{"compound": "As₂Te₃", "space_group": "P2₁/c, no. 14", "system": "temperature: 300, bands: hse06, doping: 19", "method": "Boltzmann transport at a constant relaxation time (r2SCAN's bands fitted to HSE06's, with spin-orbit coupling)", "Seebeck coefficient at 300 K and an electron concentration of 10¹⁹ cm⁻³ in the constant relaxation time approximation [uV/K]": -359, "conductivity effective mass m*c for 10¹⁹ cm⁻³ n-type doping at 300 K [m_0]": 0.49, "electron Fermi-surface complexity factor (carrier density 10¹⁹ cm⁻³, T = 300 K)": 5.9, "power factor S²σ at optimal electron doping at 300 K for a relaxation time of 10 fs [μW/(cm K²)]": 16.2, "best-axis power factor S²σ at optimal electron doping at 300 K for a relaxation time of 10 fs [μW/(cm K²)]": 25.1, "n-type power factor anisotropy at 300 K (best-axis peak over worst-axis value at the same doping)": 2.2}